Relaxed structures from a DFT study of these cases:
- interstitial C in Al3Ti (I4/mmm)
- interstitial C next to a vacancy of Ti in Al3Ti (I4/mmm)
- interstitial C next to a vacancy of Al in Al3Ti (I4/mmm)

They can include metastable forms and reference structures, such as a clean host or a free molecule. Learned potentials proposed many of the starting structures, and made any amorphous part.

A periodic cell (Al192CTi64), relaxed in r2SCAN:
257
Lattice="0 0 17.1116 0 15.3065 8.5558 -15.3065 0 8.5558" pbc="T T T"
Al -1.913 0 2.167
Al -7.659 0 4.285
Al -3.844 0 4.289
Ti -1.913 1.903 4.254
Al -3.828 3.825 4.282
Al 0.001 3.825 4.282
Ti -1.913 5.739 4.277
Al -0.001 7.653 4.278
Al -9.567 0 6.418
Al -5.743 0 6.419
Al -1.913 0 6.409
Al -7.654 1.915 6.418
Al -3.827 1.913 6.415
Al 0 1.913 6.415
Al -5.74 3.828 6.418
Al -1.913 3.825 6.414
Al -3.825 5.74 6.417
Al -0.002 5.74 6.417
Al -1.913 7.655 6.418
Ti -15.207 0 8.556
Ti -11.483 0 8.556
Ti -7.652 0 8.556
Ti -3.824 0 8.556
Ti -0.002 0 8.556
Al -13.351 1.949 8.556
Al -9.565 1.915 8.556
Al -5.739 1.913 8.556
Al -1.913 1.912 8.556
Ti -11.465 3.842 8.556
Ti -7.652 3.829 8.556
Ti -3.825 3.825 8.556
Ti -0.002 3.825 8.556
Al -9.562 5.745 8.556
Al -5.737 5.74 8.556
Al -1.913 5.74 8.556
Ti -7.653 7.652 8.556
Ti -3.824 7.655 8.556
Ti -0.002 7.655 8.556
Al -5.745 9.56 8.556
Al -1.913 9.574 8.556
Al -1.913 13.313 8.556
Al -13.364 0 10.71
Al -9.567 0 10.694
Al -5.743 0 10.693
Al -1.913 0 10.702
Al -15.263 1.928 10.713
Al -11.469 1.921 10.699
Al -7.654 1.915 10.693
Al -3.827 1.913 10.697
Al 0 1.913 10.697
Al -13.378 3.84 10.698
Al -9.563 3.833 10.696
Al -5.74 3.828 10.694
Al -1.913 3.825 10.698
Al -11.475 5.747 10.696
Al -7.65 5.743 10.694
Al -3.825 5.74 10.695
Al -0.002 5.74 10.695
Al -9.567 7.653 10.696
Al -5.738 7.653 10.695
Al -1.913 7.655 10.694
Al -7.658 9.56 10.696
Al -3.829 9.568 10.696
Al -5.755 11.466 10.698
Al -1.913 11.482 10.694
Al -3.87 13.378 10.713
Al -15.289 0 12.844
Al -11.474 0 12.84
Al -7.659 0 12.827
Al -3.844 0 12.823
Ti -13.384 1.917 12.838
Ti -9.567 1.917 12.834
Ti -5.749 1.917 12.83
Al -11.476 3.832 12.839
Al -7.657 3.832 12.829
Al -3.828 3.825 12.829
Al 0.001 3.825 12.829
Ti -13.395 5.741 12.834
Ti -9.567 5.744 12.834
Ti -5.738 5.741 12.833
Ti -1.913 5.739 12.835
Al -11.481 7.653 12.834
Al -7.652 7.653 12.834
Al -3.826 7.653 12.834
Al -0.001 7.653 12.834
Ti -13.395 9.566 12.833
Ti -9.567 9.562 12.834
Ti -5.738 9.566 12.834
Ti -1.913 9.568 12.833
Al -11.476 11.474 12.829
Al -7.657 11.474 12.839
Al -3.828 11.482 12.838
Al 0.001 11.482 12.838
Ti -9.567 13.39 12.834
Ti -5.749 13.389 12.838
Ti -1.913 13.403 12.81
Ti -1.913 1.903 12.857
Al -1.913 0 14.944
Al -13.39 0 14.975
Al -9.566 0 14.973
Al -5.769 0 14.957
Al -11.479 1.915 14.974
Al -7.664 1.921 14.968
Al -3.87 1.928 14.955
Al -13.394 3.828 14.973
Al -9.57 3.833 14.972
Al -5.755 3.84 14.969
Al -1.913 3.825 14.973
Al -11.483 5.743 14.973
Al -7.658 5.747 14.971
Al -3.829 5.739 14.972
Al -13.395 7.653 14.972
Al -9.567 7.653 14.972
Al -5.738 7.654 14.972
Al -1.913 7.651 14.974
Al -15.304 9.568 14.972
Al -11.475 9.56 14.971
Al -7.65 9.564 14.973
Al -3.825 9.566 14.973
Al -0.002 9.566 14.973
Al -13.378 11.466 14.969
Al -9.563 11.474 14.972
Al -5.74 11.479 14.973
Al -1.913 11.481 14.97
Al -11.469 13.385 14.968
Al -7.654 13.391 14.974
Al -3.827 13.393 14.97
Al 0 13.393 14.97
Ti -11.481 0 17.112
Ti -7.65 0 17.112
Ti -3.926 0 17.112
C -1.913 0 17.112
Al -13.394 1.913 17.112
Al -9.568 1.915 17.112
Al -5.782 1.949 17.112
Al -1.913 1.993 17.112
Ti -11.481 3.829 17.112
Ti -7.668 3.842 17.112
Ti -3.845 3.83 17.112
Al -13.396 5.74 17.112
Al -9.571 5.745 17.112
Al -5.745 5.746 17.112
Al -1.913 5.733 17.112
Ti -11.48 7.652 17.112
Ti -7.653 7.654 17.112
Ti -3.824 7.651 17.112
Ti -0.002 7.651 17.112
Al -13.388 9.56 17.112
Al -9.562 9.561 17.112
Al -5.737 9.566 17.112
Al -1.913 9.566 17.112
Ti -15.288 11.476 17.112
Ti -11.465 11.464 17.112
Ti -7.652 11.478 17.112
Ti -3.825 11.482 17.112
Ti -0.002 11.482 17.112
Al -13.351 13.358 17.112
Al -9.565 13.391 17.112
Al -5.739 13.393 17.112
Al -1.913 13.394 17.112
Al -13.39 0 19.249
Al -9.566 0 19.25
Al -11.479 1.915 19.249
Al -13.394 3.828 19.25
Al -1.913 7.651 19.25
Al -5.74 11.479 19.25
Al -7.654 13.391 19.249
Al -5.769 0 19.266
Al -7.664 1.921 19.255
Al -3.87 1.928 19.269
Al -9.57 3.833 19.251
Al -5.755 3.84 19.254
Al -1.913 3.825 19.25
Al -11.483 5.743 19.25
Al -7.658 5.747 19.252
Al -3.829 5.739 19.251
Al -13.395 7.653 19.251
Al -9.567 7.653 19.252
Al -5.738 7.654 19.251
Al -15.304 9.568 19.251
Al -11.475 9.56 19.252
Al -7.65 9.564 19.25
Al -3.825 9.566 19.251
Al -0.002 9.566 19.251
Al -13.378 11.466 19.254
Al -9.563 11.474 19.251
Al -1.913 11.481 19.254
Al -15.263 13.378 19.269
Al -11.469 13.385 19.255
Al -3.827 13.393 19.253
Al 0 13.393 19.253
Al -15.289 0 21.379
Al -11.474 0 21.383
Ti -13.384 1.917 21.386
Ti -9.567 1.917 21.39
Ti -5.749 1.917 21.393
Al -11.476 3.832 21.385
Al -7.657 3.832 21.394
Ti -13.395 5.741 21.389
Ti -9.567 5.744 21.39
Ti -5.738 5.741 21.39
Al -11.481 7.653 21.39
Al -7.652 7.653 21.39
Al -3.826 7.653 21.39
Ti -13.395 9.566 21.39
Ti -9.567 9.562 21.39
Ti -5.738 9.566 21.389
Ti -1.913 9.568 21.39
Al -11.476 11.474 21.394
Al -7.657 11.474 21.385
Al -3.828 11.482 21.385
Al 0.001 11.482 21.385
Ti -13.384 13.389 21.393
Ti -9.567 13.39 21.39
Ti -5.749 13.389 21.386
Ti -1.913 13.403 21.413
Al -13.364 0 23.513
Al -15.263 1.928 23.51
Al -11.469 1.921 23.524
Al -13.378 3.84 23.525
Al -9.563 3.833 23.528
Al -15.304 5.739 23.528
Al -11.475 5.747 23.527
Al -7.65 5.743 23.529
Al -13.395 7.654 23.528
Al -9.567 7.653 23.527
Al -5.738 7.653 23.528
Al -11.483 9.564 23.529
Al -7.658 9.56 23.527
Al -3.829 9.568 23.528
Al -13.394 11.479 23.529
Al -9.57 11.474 23.528
Al -5.755 11.466 23.525
Al -1.913 11.482 23.529
Al -11.479 13.391 23.53
Al -7.664 13.385 23.524
Al -3.87 13.378 23.51
Ti -15.288 3.83 25.667
Al -13.388 5.746 25.667
Ti -11.48 7.654 25.667
Al -13.396 9.566 25.667
Al -9.571 9.561 25.667
Ti -11.481 11.478 25.667
Ti -7.668 11.464 25.667
Ti -3.845 11.476 25.667
Al -13.394 13.393 25.667
Al -9.568 13.391 25.667
Al -5.782 13.358 25.667
Al -15.304 5.739 27.807
Al -13.395 7.654 27.807
Al -11.483 9.564 27.806
Al -13.394 11.479 27.806
Al -9.57 11.474 27.807
Al -11.479 13.391 27.805
Al -7.664 13.385 27.811
Ti -13.384 13.389 29.941
Al -15.263 13.378 32.066

A periodic cell (Al192CTi63), relaxed in r2SCAN:
256
Lattice="0 0 17.1116 0 15.3065 8.5558 -15.3065 0 8.5558" pbc="T T T"
Al -1.905 0 2.11
Ti -1.903 1.898 4.225
Al -7.658 0 4.284
Al -3.84 0 4.254
Al -3.825 3.823 4.28
Al 0.001 7.653 4.278
Al -9.571 0 6.418
Al -5.738 0 6.414
Al -1.91 0 6.396
Al -7.654 1.913 6.418
Al -3.823 1.908 6.408
Al 0.001 1.91 6.406
Al -5.737 3.824 6.417
Al -1.908 3.825 6.41
Al -3.825 5.738 6.416
Al 0 5.742 6.416
Al -1.914 7.654 6.418
Ti -11.481 0 8.556
Ti -7.649 0 8.556
Ti -3.821 0 8.556
Ti -0.002 0 8.556
Al -9.572 1.911 8.556
Al -5.735 1.911 8.556
Al -1.91 1.909 8.556
Ti -11.495 3.813 8.556
Ti -7.653 3.823 8.556
Ti -3.819 3.82 8.556
Ti -0.002 3.824 8.556
Al -9.568 5.736 8.556
Al -5.737 5.735 8.556
Al -1.912 5.739 8.556
Ti -7.653 7.651 8.556
Ti -3.826 7.651 8.556
Ti 0.001 7.652 8.556
Al -5.74 9.566 8.556
Al -1.916 9.566 8.556
Al -1.782 13.346 8.556
Al -13.346 0 10.709
Al -9.571 0 10.694
Al -5.738 0 10.698
Al -1.91 0 10.716
Al -11.478 1.923 10.686
Al -7.654 1.913 10.693
Al -3.823 1.908 10.704
Al 0.001 1.91 10.706
Al -15.267 2.003 10.724
Al -9.564 3.828 10.693
Al -5.737 3.824 10.695
Al -1.908 3.825 10.702
Al -13.364 3.852 10.691
Al -7.652 5.739 10.692
Al -3.825 5.738 10.695
Al 0 5.742 10.695
Al -11.47 5.751 10.695
Al -9.564 7.653 10.694
Al -5.739 7.651 10.694
Al -1.914 7.654 10.693
Al -7.656 9.562 10.695
Al -3.83 9.564 10.694
Al -5.753 11.469 10.695
Al -1.922 11.469 10.682
Al -3.868 13.371 10.703
Al -15.29 0 12.793
Al -11.472 0 12.825
Al -7.658 0 12.828
Ti -13.39 1.915 12.821
Ti -9.563 1.917 12.835
Ti -5.748 1.917 12.832
Al -15.303 3.837 12.832
Al -11.477 3.829 12.835
Al -7.655 3.831 12.827
Al -3.825 3.823 12.832
Ti -13.388 5.749 12.837
Ti -9.565 5.742 12.834
Ti -5.739 5.739 12.834
Ti -1.916 5.746 12.832
Al -11.474 7.653 12.834
Al -7.65 7.653 12.834
Al -3.831 7.653 12.834
Al 0.001 7.653 12.834
Ti -13.388 9.558 12.83
Ti -9.565 9.564 12.834
Ti -5.739 9.568 12.834
Ti -1.916 9.56 12.835
Al -11.477 11.477 12.832
Al -7.655 11.476 12.84
Al -3.825 11.483 12.836
Ti -9.563 13.39 12.833
Ti -5.748 13.389 12.836
Ti -1.903 13.408 12.781
Al -3.84 0 12.858
Ti -1.903 1.898 12.887
Al -13.393 0 14.966
Al -9.565 0 14.972
Al -5.765 0 14.96
Al -1.905 0 15.002
Al -11.48 1.91 14.97
Al -7.661 1.92 14.97
Al -3.868 1.935 14.964
Al -13.397 3.827 14.97
Al -9.57 3.83 14.971
Al -5.753 3.838 14.972
Al -1.922 3.837 14.986
Al -11.479 5.74 14.972
Al -7.656 5.745 14.973
Al -3.83 5.743 14.973
Al -13.39 7.651 14.972
Al -9.564 7.653 14.973
Al -5.739 7.655 14.974
Al -1.914 7.652 14.974
Al -15.302 9.564 14.968
Al -11.47 9.556 14.972
Al -7.652 9.568 14.975
Al -3.825 9.569 14.972
Al 0 9.564 14.972
Al -13.364 11.455 14.977
Al -9.564 11.479 14.974
Al -5.737 11.482 14.973
Al -1.908 11.481 14.966
Al -11.478 13.383 14.982
Al -7.654 13.394 14.974
Al -3.823 13.398 14.964
Al 0.001 13.396 14.961
Ti -11.484 0 17.112
Ti -7.647 0 17.112
Ti -3.881 0 17.112
C -1.876 0 17.112
Al -13.397 1.911 17.112
Al -9.569 1.913 17.112
Al -5.776 1.946 17.112
Al -1.782 1.96 17.112
Ti -11.484 3.824 17.112
Ti -7.667 3.839 17.112
Ti -3.826 3.814 17.112
Al -13.394 5.738 17.112
Al -9.57 5.742 17.112
Al -5.74 5.741 17.112
Al -1.916 5.74 17.112
Ti -11.476 7.649 17.112
Ti -7.653 7.656 17.112
Ti -3.826 7.655 17.112
Ti 0.001 7.654 17.112
Al -13.378 9.554 17.112
Al -9.568 9.57 17.112
Al -5.737 9.571 17.112
Al -1.912 9.568 17.112
Ti -15.273 11.435 17.112
Ti -11.495 11.494 17.112
Ti -7.653 11.483 17.112
Ti -3.819 11.486 17.112
Ti -0.002 11.482 17.112
Al -9.572 13.395 17.112
Al -5.735 13.395 17.112
Al -1.91 13.398 17.112
Al -13.501 13.484 17.112
Al -1.922 3.837 19.237
Al -3.83 5.743 19.25
Al -9.564 7.653 19.25
Al -5.739 7.655 19.249
Al -1.914 7.652 19.249
Al -7.652 9.568 19.248
Al -13.364 11.455 19.247
Al -9.564 11.479 19.249
Al -11.478 13.383 19.241
Al -7.654 13.394 19.249
Al -13.393 0 19.257
Al -9.565 0 19.251
Al -5.765 0 19.263
Al -11.48 1.91 19.253
Al -7.661 1.92 19.254
Al -3.868 1.935 19.259
Al -13.397 3.827 19.254
Al -9.57 3.83 19.252
Al -5.753 3.838 19.251
Al -11.479 5.74 19.251
Al -7.656 5.745 19.251
Al -13.39 7.651 19.252
Al -15.302 9.564 19.255
Al -11.47 9.556 19.251
Al -3.825 9.569 19.251
Al 0 9.564 19.251
Al -5.737 11.482 19.251
Al -1.908 11.481 19.257
Al -15.267 13.303 19.28
Al -3.823 13.398 19.26
Al 0.001 13.396 19.262
Al -15.29 0 21.43
Al -11.472 0 21.398
Ti -13.39 1.915 21.402
Ti -9.563 1.917 21.389
Ti -5.748 1.917 21.391
Al -15.303 3.837 21.391
Al -11.477 3.829 21.388
Al -7.655 3.831 21.396
Ti -13.388 5.749 21.386
Ti -9.565 5.742 21.389
Ti -5.739 5.739 21.39
Ti -1.916 5.746 21.391
Al -11.474 7.653 21.39
Al -7.65 7.653 21.39
Al -3.831 7.653 21.39
Ti -13.388 9.558 21.393
Ti -9.565 9.564 21.39
Ti -5.739 9.568 21.389
Ti -1.916 9.56 21.388
Al -15.303 11.47 21.388
Al -11.477 11.477 21.391
Al -7.655 11.476 21.383
Al -3.825 11.483 21.387
Ti -13.39 13.391 21.377
Ti -9.563 13.39 21.39
Ti -5.748 13.389 21.388
Ti -1.903 13.408 21.443
Al -13.346 0 23.514
Al -11.478 1.923 23.538
Al -15.267 2.003 23.499
Al -9.564 3.828 23.53
Al -13.364 3.852 23.533
Al -15.302 5.743 23.524
Al -7.652 5.739 23.531
Al -11.47 5.751 23.528
Al -13.39 7.655 23.527
Al -9.564 7.653 23.529
Al -5.739 7.651 23.53
Al -11.479 9.566 23.528
Al -7.656 9.562 23.529
Al -3.83 9.564 23.529
Al -13.397 11.479 23.525
Al -9.57 11.477 23.527
Al -5.753 11.469 23.528
Al -1.922 11.469 23.542
Al -11.48 13.396 23.526
Al -7.661 13.386 23.526
Al -3.868 13.371 23.52
Al -13.501 1.823 25.667
Ti -15.273 3.871 25.667
Al -13.378 5.753 25.667
Ti -11.476 7.657 25.667
Al -13.394 9.568 25.667
Al -9.57 9.564 25.667
Ti -11.484 11.482 25.667
Ti -7.667 11.468 25.667
Ti -3.826 11.492 25.667
Al -13.397 13.396 25.667
Al -9.569 13.394 25.667
Al -5.776 13.36 25.667
Al -15.302 5.743 27.811
Al -13.39 7.655 27.807
Al -11.479 9.566 27.807
Al -13.397 11.479 27.809
Al -9.57 11.477 27.808
Al -11.48 13.396 27.809
Al -7.661 13.386 27.809
Al -15.303 11.47 29.947
Ti -13.39 13.391 29.958
Al -15.267 13.303 32.055

A periodic cell (Al191CTi64), relaxed in r2SCAN:
256
Lattice="0 0 17.1116 0 15.3065 8.5558 -15.3065 0 8.5558" pbc="T T T"
Al -0.001 1.909 2.136
Ti -5.741 1.915 4.279
Ti -1.913 1.905 4.271
Al -3.824 3.824 4.275
Al -0.003 3.824 4.275
Ti -1.913 5.743 4.279
Al -9.564 0.004 6.416
Al -5.739 0.002 6.416
Al -7.652 1.915 6.417
Al -3.825 1.912 6.415
Al -0.002 1.912 6.415
Al -5.737 3.826 6.416
Al -1.913 3.827 6.416
Al -3.828 5.741 6.415
Al 0.001 5.741 6.415
Al -1.913 7.657 6.42
Ti -15.277 0.014 8.556
Ti -11.478 0.007 8.556
Ti -7.654 0.002 8.556
Ti -3.824 -0.002 8.556
Ti -0.003 -0.002 8.556
Al -13.38 1.927 8.556
Al -9.564 1.917 8.556
Al -5.737 1.913 8.556
Al -1.913 1.914 8.556
Ti -11.478 3.831 8.556
Ti -7.654 3.826 8.556
Ti -3.825 3.829 8.556
Ti -0.002 3.829 8.556
Al -9.571 5.736 8.556
Al -5.745 5.734 8.556
Al -1.913 5.745 8.556
Ti -7.669 7.638 8.556
Ti -3.845 7.652 8.556
Al -1.913 9.491 8.556
C -1.913 11.518 8.556
Al -1.913 11.557 10.639
Al -13.373 0.015 10.696
Al -9.564 0.004 10.695
Al -5.739 0.002 10.695
Al -11.474 1.921 10.696
Al -7.652 1.915 10.694
Al -3.825 1.912 10.697
Al -0.002 1.912 10.697
Al -13.397 3.826 10.696
Al -9.566 3.828 10.696
Al -5.737 3.826 10.696
Al -1.913 3.827 10.695
Al -11.485 5.738 10.695
Al -7.656 5.735 10.696
Al -3.828 5.741 10.696
Al 0.001 5.741 10.696
Al -9.571 7.648 10.696
Al -5.751 7.644 10.699
Al -1.913 7.657 10.691
Al -7.664 9.559 10.7
Al -3.857 9.558 10.709
Al -5.77 11.477 10.708
Al -3.878 13.413 10.696
Al -1.913 15.275 10.655
Al -11.476 0.006 12.836
Al -7.657 0.006 12.832
Ti -13.392 1.915 12.835
Ti -9.567 1.918 12.834
Ti -5.741 1.915 12.832
Ti -1.913 1.905 12.84
Al -11.481 3.828 12.835
Al -7.652 3.828 12.832
Al -3.824 3.824 12.837
Al -0.003 3.824 12.837
Ti -13.397 5.739 12.833
Ti -9.567 5.737 12.834
Ti -5.736 5.739 12.834
Ti -1.913 5.743 12.832
Al -11.478 7.648 12.829
Al -7.655 7.648 12.839
Al -3.826 7.658 12.835
Al -0.001 7.658 12.835
Ti -13.387 9.564 12.83
Ti -9.567 9.563 12.834
Ti -5.746 9.564 12.837
Ti -1.913 9.583 12.803
Al -11.474 11.479 12.829
Al -7.659 11.479 12.838
Al -3.838 11.489 12.817
Ti -9.567 13.396 12.834
Ti -5.752 13.399 12.837
Ti -1.913 13.39 12.795
Al -3.828 15.304 12.822
Al -13.394 0.002 14.972
Al -9.569 0.004 14.972
Al -5.76 0.015 14.972
Al -11.481 1.915 14.973
Al -7.659 1.921 14.971
Al -3.825 1.909 14.975
Al -0.001 1.909 14.975
Al -13.396 3.826 14.972
Al -9.567 3.828 14.972
Al -5.736 3.826 14.972
Al -1.913 3.822 14.973
Al -11.477 5.735 14.971
Al -7.648 5.738 14.973
Al -3.823 5.739 14.972
Al -0.004 5.739 14.972
Al -13.382 7.644 14.968
Al -9.562 7.648 14.972
Al -5.736 7.654 14.973
Al -1.913 7.657 14.969
Al -15.276 9.558 14.959
Al -11.469 9.559 14.968
Al -7.652 9.566 14.974
Al -3.824 9.571 14.966
Al -0.003 9.571 14.966
Al -13.363 11.477 14.959
Al -9.567 11.48 14.973
Al -5.739 11.481 14.971
Al -1.913 11.484 14.957
Al -11.471 13.399 14.968
Al -7.654 13.395 14.973
Al -3.827 13.395 14.966
Al 0 13.395 14.966
Al -1.913 15.304 14.965
Ti -11.479 0.002 17.112
Ti -7.655 0.007 17.112
Ti -3.856 0.014 17.112
Al -13.396 1.913 17.112
Al -9.569 1.917 17.112
Al -5.753 1.927 17.112
Al -1.913 1.873 17.112
Ti -11.479 3.826 17.112
Ti -7.655 3.831 17.112
Ti -3.819 3.813 17.112
Ti -0.007 3.813 17.112
Al -13.388 5.734 17.112
Al -9.562 5.736 17.112
Al -5.734 5.739 17.112
Al -1.913 5.737 17.112
Ti -11.464 7.638 17.112
Ti -15.288 7.652 17.112
Ti -7.65 7.652 17.112
Ti -3.822 7.656 17.112
Ti -0.004 7.656 17.112
Al -13.347 9.53 17.112
Al -9.564 9.566 17.112
Al -5.736 9.568 17.112
Al -1.913 9.571 17.112
Ti -15.226 11.445 17.112
Ti -11.484 11.482 17.112
Ti -7.652 11.481 17.112
Ti -3.823 11.483 17.112
Ti -0.004 11.483 17.112
Al -13.389 13.413 17.112
Al -9.567 13.394 17.112
Al -5.739 13.394 17.112
Al -1.913 13.393 17.112
Al -3.825 1.909 19.248
Al -5.736 7.654 19.25
Al -7.652 9.566 19.25
Al -13.394 0.002 19.251
Al -9.569 0.004 19.251
Al -5.76 0.015 19.252
Al -11.481 1.915 19.25
Al -7.659 1.921 19.252
Al -13.396 3.826 19.252
Al -9.567 3.828 19.252
Al -5.736 3.826 19.252
Al -1.913 3.822 19.25
Al -11.477 5.735 19.252
Al -7.648 5.738 19.25
Al -3.823 5.739 19.251
Al -0.004 5.739 19.251
Al -13.382 7.644 19.255
Al -9.562 7.648 19.252
Al -1.913 7.657 19.254
Al -15.276 9.558 19.264
Al -11.469 9.559 19.255
Al -3.824 9.571 19.257
Al -0.003 9.571 19.257
Al -13.363 11.477 19.264
Al -9.567 11.48 19.25
Al -5.739 11.481 19.252
Al -1.913 11.484 19.266
Al -15.255 13.413 19.252
Al -11.471 13.399 19.255
Al -7.654 13.395 19.25
Al -3.827 13.395 19.257
Al 0 13.395 19.257
Al -1.913 15.304 19.258
Al -11.476 0.006 21.387
Al -7.657 0.006 21.392
Ti -13.392 1.915 21.388
Ti -9.567 1.918 21.39
Al -11.481 3.828 21.388
Al -7.652 3.828 21.391
Ti -13.397 5.739 21.39
Ti -9.567 5.737 21.39
Ti -5.736 5.739 21.389
Al -11.478 7.648 21.394
Al -7.655 7.648 21.385
Al -3.826 7.658 21.388
Al -0.001 7.658 21.388
Ti -13.387 9.564 21.393
Ti -9.567 9.563 21.39
Ti -5.746 9.564 21.386
Ti -1.913 9.583 21.42
Al -15.295 11.489 21.373
Al -11.474 11.479 21.394
Al -7.659 11.479 21.385
Al -3.838 11.489 21.406
Ti -13.381 13.399 21.393
Ti -9.567 13.396 21.39
Ti -5.752 13.399 21.386
Ti -1.913 13.39 21.428
Al -15.305 15.304 21.378
Al -3.828 15.304 21.401
Al -13.373 0.015 23.527
Al -11.474 1.921 23.527
Al -13.397 3.826 23.528
Al -9.566 3.828 23.528
Al -11.485 5.738 23.529
Al -7.656 5.735 23.527
Al -9.571 7.648 23.528
Al -5.751 7.644 23.524
Al -13.397 7.654 23.529
Al -11.481 9.566 23.529
Al -7.664 9.559 23.524
Al -3.857 9.558 23.515
Al -13.394 11.481 23.527
Al -9.566 11.48 23.529
Al -5.77 11.477 23.515
Al -11.479 13.395 23.529
Al -7.662 13.399 23.524
Al -3.878 13.413 23.528
Al -1.913 11.557 23.584
Al -1.913 15.275 23.569
Al -13.399 5.739 25.667
Ti -11.484 7.652 25.667
Al -5.786 9.53 25.667
Al -13.397 9.568 25.667
Al -9.569 9.566 25.667
Ti -3.907 11.445 25.667
Ti -11.481 11.481 25.667
Ti -7.649 11.482 25.667
Al -13.394 13.394 25.667
Al -9.566 13.394 25.667
Al -5.744 13.413 25.667
Al -13.397 7.654 27.806
Al -11.481 9.566 27.805
Al -13.394 11.481 27.808
Al -9.566 11.48 27.806
Al -11.479 13.395 27.806
Al -7.662 13.399 27.811
Ti -13.381 13.399 29.942
Al -15.295 11.489 29.962
Al -15.305 15.304 29.957
Al -15.255 13.413 32.083
